DFT results

crystal & symmetry & case & functional & remark & result \\
\hline
RuAl & Pm-3m & Ag migration by the vacancy mechanism, on Ru's site, paired with a vacancy of Ru, rich limits set by the pure elements or spontaneous vacancies, ignoring other compounds & optB86b-vdW on r²SCAN geometries & the same calculation in r2SCAN missed its lab check; an upper bound; diffusion in real samples may be far faster & Q with thermal equilibrium vacancies (Ru-rich limit) 3.82 eV; Q with thermal equilibrium vacancies (Al-rich limit) 2.56 eV \\
shorted MFM stack of RuAl(110)/o-Hf$_{0.5}$Zr$_{0.5}$O$_{2}$(001) (Pca21)/RuAl(110) & - & monodomain ordered-alloy ferroelectric 8 cation layers thick, CsCl-type RuAl constrained to its in-plane lattice, abrupt interfaces, polarization with respect to Fm-3m fluorite & PBEsol with a finer k-mesh on r²SCAN+rVV10 geometries & the same calculation in r2SCAN+rVV10 missed its lab check; includes any change in the interface's bonding & change in electron Schottky barrier height on polarization reversal (P away from minus toward the electrode) 0.12 eV \\
amorphous InGaZnO4 of low density (5.24 g/cm³) & - & O atom (bonded to 2 In and 1 Ga; 3.74 Å from the defect) at an O vacancy (charge +2; the missing O was bonded to 2 Ga and 1 Zn; nearest metals Zn at 1.7 Å, Ga at 2.6 Å, Ga at 2.8 Å, Ga at 3.6 Å and Ga at 3.7 Å) & DFT-r2SCAN & not checked against measurements; a learned potential made the glass; includes a lasting rearrangement of the glass; without the cell's charged background, about 0.2 eV higher per unit of positive charge; with the core hole its sign may differ & initial-state oxygen 1s core-electron binding energy minus its mean value in the film without defects 0.26 eV; initial-state ΔBE(O 1s) vs. the same atom without the defect -0.05 eV \\
reaction Si(CH3)2(N(C(CH3)(NCH3))(CH3))* → Me-amd* + Si(CH3)2* on Cu(111) & - & Me-amd: N,N'-dimethylacetamidinate & RPBE//rev-vdW-DF2 & not checked against measurements & ΔE$_{r}$ (each adsorbed species calculated separately) 0.25 eV \\